Calculated properties

Ga$_{4}$MnSc (Pmma)
functional: r2SCAN
PDOS(E$_{F}$) of scandium 3d orbitals per eV per atom of Sc: 0.60
PDOS(E$_{F}$) of manganese 3d orbitals per eV per atom of Mn: 0.59
PDOS(E$_{F}$) of gallium 4s orbitals per eV per atom of Ga: 0.050
PDOS(E$_{F}$) of gallium 4p orbitals per eV per atom of Ga: 0.19

Ca3Ge (Cmcm)
functional: r2SCAN
PDOS(E$_{F}$) of calcium 3d orbitals per eV per atom of Ca: 0.15
PDOS(E$_{F}$) of germanium 4s orbitals per eV per atom of Ge: 0.004
PDOS(E$_{F}$) of germanium 4p orbitals per eV per atom of Ge: 0.15

Nb$_{3}$ZrS$_{6}$ (P6$_{3}$22)
functional: r2SCAN
PDOS(E$_{F}$) of zirconium 4d orbitals per eV per atom of Zr: 0.51
PDOS(E$_{F}$) of niobium 4d orbitals per eV per atom of Nb: 0.077
PDOS(E$_{F}$) of sulfur 3p orbitals per eV per atom of S: 0.013

Ni$_{6}$CoFe$_{2}$Y$_{3}$ (R$\bar{3}$m)
functional: r2SCAN
PDOS(E$_{F}$) of yttrium 4d orbitals per eV per atom of Y: 0.40
PDOS(E$_{F}$) of iron 3d orbitals per eV per atom of Fe: 0.58
PDOS(E$_{F}$) of cobalt 3d orbitals per eV per atom of Co: 0.79
PDOS(E$_{F}$) of nickel 3d orbitals per eV per atom of Ni: 0.39

Al$_{2}$Ca$_{5}$N$_{4}$ (Cmce)
functional: r2SCAN
PDOS(E$_{F}$) of calcium 3d orbitals per eV per atom of Ca: 0.074
PDOS(E$_{F}$) of aluminum 3p orbitals per eV per atom of Al: 0.12
PDOS(E$_{F}$) of nitrogen 2p orbitals per eV per atom of N: 0.068

CePu2H8 (Immm, No. 71)
functional: r2SCAN
PDOS(E$_{F}$) of cerium 5d orbitals per eV per atom of Ce: 0.12
PDOS(E$_{F}$) of cerium 4f orbitals per eV per atom of Ce: 0.12
PDOS(E$_{F}$) of plutonium 6d orbitals per eV per atom of Pu: 0.12
PDOS(E$_{F}$) of plutonium 5f orbitals per eV per atom of Pu: 1.18
PDOS(E$_{F}$) of hydrogen 1s orbitals per eV per atom of H: 0.007